Task: estimate the PBEsol ΔSCF on r²SCAN+rVV10 geometries result for a surface Rh atom (bonded to 9 Rh, and to Cl and Mo of the adsorbate; 0.1 Å above the adsorbate-free surface's top heavy atom; one of 2 alike) beside the adsorbed product of the step MoOCl4 → MoOCl3* + Cl* on pristine Rh(111) (surface concentration Γ = 1.01 nm⁻²) (remark: its lab check passed, but had no case like this; the product may have lower forms).
Answer: binding energy of the Rh 3d5/2 photoemission line (zero at the Fermi level, calibrated using one measured line) 306.92 eV and Rh 3d5/2 binding energy shift relative to the substrate peak -0.30 eV